HfTaWMo [Pm] by HSE -> mean density of states in a window of roughly ±0.2 eV centred on EF 0.767 states/eV per atom, avg. Fermi velocity vF 4.843 10⁵ m/s
tetragonal ordered InP0.6As0.4 [I-4m2] by GGA-PBEsol -> V/N 26.5 Å³/atom
trigonal Al3BN2As2 [P3m1], on the lattice of Al3BN2P2 by HSE -> mean density of states in a window of roughly ±0.2 eV centred on EF 0.077 states/eV per atom
ZrNiCu4 [F-43m] by GGA-PBEsol (remark: without LO-TO splitting) -> highest optical phonon frequency at Γ 377 cm⁻¹
Sr2AuBiO6 [C2/m] by GGA-PBEsol (remark: without LO-TO splitting) -> highest optical phonon frequency at Γ 663 cm⁻¹
monoclinic YAlHfN2 [C2/m] by r2SCAN+D3(BJ) -> mean density of states in a window of roughly ±0.4 eV centred on EF 0.386 states/eV per atom, highest Γ-point phonon frequency of the simulation cell 559.2 cm⁻¹
hexagonal Hf2ZrTiN4 [P-6m2] by HSE -> calculated band gap 0.00 eV
rhombohedral ordered Cs2S0.5Se0.5 [R-3m] by GGA-PBEsol -> softest optical mode frequency at q = 0 (negative if unstable) 33.87 cm⁻¹